Task: estimate the PBEsol ΔSCF on r²SCAN+rVV10 geometries result for a Mg atom (in HMgO; bonded to O, and to 3 O of the surface) of the adsorbed product of the step O-Mg(C5H5)* + H2O → O-Mg(OH)* + CpH (earlier: MgCp2 binds at O-H and loses Cp as CpH) on α-cristobalite SiO2(101) with 4.9 single silanols per nm² (coverage 0.61 per nm²) (remark: its lab check passed, but had no case like this; its calibration, in a metal, may not carry over; the product may have lower forms).
Answer: Mg 2p3/2 core-electron binding energy (CEBE) from the adsorbate-free substrate's vacuum level on a scale anchored to one measured line 56.52 eV

Task: estimate the HSE06 ΔSCF on r²SCAN+rVV10 geometries result for a surface Mg atom (bonded to 5 O, and to O of the adsorbate; 0.1 Å above the adsorbate-free surface's top heavy atom) beside intact adsorbed acetic acid on bare MgO(100) (coverage 0.71 per nm²) (remark: its calibration, in a metal, may not carry over; at best metastable, as a reacted form is lower).
Answer: Mg 2p3/2 core-electron binding energy (CEBE) from the adsorbate-free substrate's vacuum level on a scale anchored to one measured line 53.78 eV

Task: estimate the HSE06 ΔSCF on r²SCAN+rVV10 geometries result for a Mg atom (in C5H5Mg; bonded to 2 C, and to 3 N of the surface) of the adsorbed product of the step N-H* + MgCp2 → N-Mg(C5H5)* + CpH on β-Si3N4(0001) surface with 6.0 NH2 and 6.0 NH groups per nm² (surface coverage 0.67 nm⁻²) (remark: its lab check passed, but had no case like this; its calibration, in a metal, may not carry over; the product may have lower forms).
Answer: Mg 2p3/2 core-electron binding energy (CEBE) from the adsorbate-free substrate's vacuum level on a scale anchored to one measured line 54.10 eV

Q: What does PBEsol ΔSCF on r²SCAN+rVV10 geometries give for a Mg atom (bonded to 3 C, and to Co and Si of the surface) of intact adsorbed MgCp2 on Si-terminated bare CoSi2(111) surface (outermost trilayer Si-Co-Si) (surface coverage 0.91 nm⁻²) (remark: its lab check passed, but had no case like this; partly dissociated, with a bond stretched by over 18%; its calibration, in a metal, may not carry over)?
A: The E_B(Mg 2p3/2) (E_F = 0, calibrated to one experimental line) is 50.39 eV.

Q: What does r²SCAN ΔSCF on r²SCAN+rVV10 geometries give for a Mg atom (in C5H5Mg; bonded to 3 C, and to 3 O of the surface) of reacted MgCp2 (split into C5H5Mg (on O and Zn) and C5H5 (on In)) on clean amorphous InGaZnO4 (surface coverage 0.86 nm⁻²) (remark: its lab check passed, but had no case like this; one small patch, and a learned potential made the glass; its calibration, in a metal, may not carry over; other products may be lower)?
A: The Mg 2p3/2 core-electron binding energy (CEBE) from the adsorbate-free substrate's vacuum level on a scale anchored to one measured line is 56.07 eV.

Q: What does r²SCAN ΔSCF on r²SCAN+rVV10 geometries give for a Mg atom (bonded to 6 C, and to 2 O of the surface) of intact adsorbed MgCp2 on (110) surface of molybdenum with a 2×1 superstructure of oxygen in threefold hollows at half-monolayer coverage (surface coverage 0.89 nm⁻²) (remark: its lab check passed, but had no case like this; partly dissociated, with a bond stretched by over 18%; its calibration, in a metal, may not carry over)?
A: The E_B(Mg 2p3/2) (E_F = 0, calibrated to one experimental line) is 50.72 eV.

Task: estimate the PBEsol ΔSCF on r²SCAN+rVV10 geometries result for a Mg atom (bonded to 6 C, and to 2 O of the surface) of intact adsorbed MgCp2 on HfO2 (amorphous, 6.7 surface OH per nm²) (surface coverage 0.84 nm⁻²) (remark: its lab check passed, but had no case like this; one small patch, and a learned potential made the glass; partly dissociated, with a bond stretched by over 18%; its calibration, in a metal, may not carry over).
Answer: Mg 2p3/2 core-electron binding energy (CEBE) from the adsorbate-free substrate's vacuum level on a scale anchored to one measured line 54.43 eV

Q: What does RPBE ΔSCF on r²SCAN+rVV10 geometries give for a Mg atom (in C5H5Mg; bonded to 5 C, and to 2 Ru and Al of the surface) of reacted MgCp2 (split into C5H5Mg (on Al and Ru) and C5H5 (on Ru)) on bare RuAl(110) (coverage 1.00 per nm²) (remark: its lab check passed, but had no case like this; its calibration, in a metal, may not carry over; other products may be lower)?
A: The E_B(Mg 2p3/2) (E_F = 0, calibrated to one experimental line) is 49.57 eV.